When TiRhCu2Al8 (space group P422) is calculated with SevenNet-0 (machine-learned potential) (remark: doubtful: it relaxed to a cell whose proportions differ from the given one's by over 8%), the K0 is 102 GPa.
We ran GFN1-xTB (tight binding) on In4Al4NP7 (space group Cm) and found that its K0 is 68 GPa.
When TiVMoN3 (space group P3m1) is calculated with PET-OMAD-S (machine-learned potential), the K0 is 299 GPa.
We ran rev-vdW-DF2 on InN and found that its K0 is 127 GPa. When it is measured, the bulk modulus is 139 GPa (wurtzite, from measured elastic constants).
When Ba2SnZrO6 (space group P4/mmm) is calculated with r2SCAN meta-GGA, the K0 is 161 GPa.
When CuGaS2 (space group P3m1) is calculated with PET-OMAD-S (machine-learned potential), the K0 is 77 GPa. Measurements on CuGaS2 (chalcopyrite, I-42d) find a bulk modulus of 96 GPa.
We ran PET-OMat-S+D3(BJ) (machine-learned potential) on Ge2N2O (space group Cmc21) and found that its K0 is 62 GPa.
When L10 PdPt is calculated with r2SCAN meta-GGA, the K0 is 232 GPa.
We ran GFN1-xTB (tight binding) on simple cubic Ge and found that its K0 is 97 GPa. Measurements on Ge (phase not stated) find a bulk modulus of 75.4 GPa (273 K, cubic, from single-crystal elastic constants).
We ran MACE-MPA-0 (machine-learned potential) on WMoRh3Al7 (space group P312) and found that its K0 is 159 GPa.
When chalcopyrite CdSnAs2 is calculated with DFT (PBE), the K0 is 47 GPa.
When La7Co3 (space group P6_3mc) is calculated with MACE-MPA-0 (machine-learned potential), the K0 is 42 GPa.